Crystal; Case; Functional; Remark; Result
amorphous-phase Al2O3; reaction Al-O + H2 → Al-H + H-O of one molecule with one Al-O bond, unreacted host alone, one representative scissile bond (1.78 Å), target Al centre bound to 5 O, leaving-group O bound to 3 Al at 129° and 136° to the scissile bond; r2SCAN+rVV10; a learned potential made the glass; "Bader charge on Al at the site of attack 2.51 e; Bader effective charge of the departing O atom -1.66 e"
amorphous-phase AlN; reaction Al-N + H2 → Al-H + H-N of one molecule with one Al-N bond, at one 1.79 Å bond picked for a low product, with the attacked Al bonded to 4 N, and the leaving N to 3 Al at angles of 107° and 136° to the bond, with the molecule beside it, before it reacts; r2SCAN+rVV10; a learned potential made the glass; "Bader charge on Al at the site of attack 2.40 e; Bader effective charge of the departing N atom -2.32 e; partial charge (Bader) on the attacking H of the molecule -0.14 e; Bader charge q(H) of the transferred atom 0.02 e"